We ran r2SCAN meta-GGA on the neutral point defect V(Ru) (site 2 of 3) in tetragonal CrRu₅Si₄ (space group P4/mmm) (40 atoms/cell) (remark: not the ground state) and found that its electronic density of states near the Fermi level (within about 0.4 eV) is 0.373 states/eV per atom, its spin polarization ratio near the Fermi energy is 47.77 %, its net spin magnetic moment per cell is 10.97 μ_B and its largest local spin magnetic moment μ_spin is 2.888 μ_B.

We ran r2SCAN meta-GGA on Zr substituting for Ti in TiAl2 (space group Cmmm) (1 in 12) and found that its electronic density of states near the Fermi level (within about 0.4 eV) is 0.440 states/eV per atom.

When the neutral point defect V(Se) (next to 1 Cu and 3 Ti) in tetragonal CuTi₄InSe₈ (space group I4̄m2) (28 atoms/cell) is calculated with BEEF-vdW, the electronic density of states near the Fermi level (within about 0.4 eV) is 0.524 states/eV per atom, the spin polarization ratio near the Fermi energy is 57.17 %, the net spin magnetic moment per cell is 7.242 μ_B and the largest local spin magnetic moment μ_spin is 0.858 μ_B.

When the neutral point defect Y(Pd) (next to 8 Au and 4 Pd) in monoclinic YPd₃Au₄ (space group C2/m) (32 atoms/cell) is calculated with rMS-RPBEl, the electronic density of states near the Fermi level (within about 0.4 eV) is 0.440 states/eV per atom.

We ran GGA-PBEsol on the neutral point defect Nb(Ta) (site 1 of 2) in triclinic Ti₄Ta₃NbC₈ (space group P1̄) (32 atoms/cell) and found that its electronic density of states near the Fermi level (within about 0.4 eV) is 0.301 states/eV per atom.

We ran MS-B86bl on orthorhombic Y₄AsP₂Sb (space group Cmmm) and found that its electronic density of states near the Fermi level (within about 0.4 eV) is 0.113 states/eV per atom.

When the point defect Pb(Co) in orthorhombic CuCoGaO₄ (space group Imma) (substituted fraction x = 1/4) is calculated with GGA-PBEsol (remark: not the ground state; doubtful: the cell isn't fully relaxed), the electronic density of states near the Fermi level (within about 0.4 eV) is 0.575 states/eV per atom, the spin polarization ratio near the Fermi energy is -8.41 %, the net spin magnetic moment per cell is 9.328 μ_B and the largest local spin magnetic moment μ_spin is 2.527 μ_B.

We ran BEEF-vdW on the point defect Al(Zn) (next to 12 Zn) in cubic PdZn₇ (space group Fm3̄m) (substituted fraction x = 1/28) and found that its electronic density of states near the Fermi level (within about 0.4 eV) is 0.290 states/eV per atom.

We ran vdW-DF2 on the neutral point defect Zrᵢ in tetragonal ZrIrIn₅ (space group P4/mmm) (28 atoms/cell) and found that its electronic density of states near the Fermi level (within about 0.4 eV) is 0.487 states/eV per atom.

When the neutral point defect Ca(Sr) in hexagonal SrCaPd₄In₂ (space group P6̄m2) (32 atoms/cell) is calculated with r2SCAN meta-GGA, the electronic density of states near the Fermi level (within about 0.4 eV) is 0.442 states/eV per atom.

When monoclinic Y₂Ga₂Se (space group C2/m) is calculated with DFT-LDA, the electronic density of states near the Fermi level (within about 0.4 eV) is 0.242 states/eV per atom.

We ran r2SCAN meta-GGA on the neutral point defect Ta(W) (8-fold site) in tetragonal TaW₂Mo (space group P4mm) (32 atoms/cell) and found that its electronic density of states near the Fermi level (within about 0.4 eV) is 0.426 states/eV per atom.

We ran r2SCAN meta-GGA on the neutral point defect Ag(Cr) in trigonal Ag₂CrO₂ (space group P3̄m1) (35 atoms/cell) and found that its electronic density of states near the Fermi level (within about 0.4 eV) is 0.267 states/eV per atom, its spin polarization ratio near the Fermi energy is 78.89 %, its net spin magnetic moment per cell is 14.27 μ_B and its largest local spin magnetic moment μ_spin is 2.324 μ_B.

We ran TM on the point defect Y(Sc) in cubic LaScZn₄ (space group F4̄3m) (substituted fraction x = 1/4) and found that its electronic density of states near the Fermi level (within about 0.4 eV) is 0.662 states/eV per atom.

We ran GGA-PBEsol on Fe6Si (space group R-3m) and found that its electronic density of states near the Fermi level (within about 0.4 eV) is 0.930 states/eV per atom, its spin polarization ratio near the Fermi energy is 27.20 % and its largest local spin magnetic moment μ_spin is 2.303 μ_B.

We ran GGA-PBEsol on the point defect In(Mg) in tetragonal MgScZr₂C (space group P4/mmm) (substituted fraction x = 1/8) and found that its electronic density of states near the Fermi level (within about 0.4 eV) is 0.668 states/eV per atom.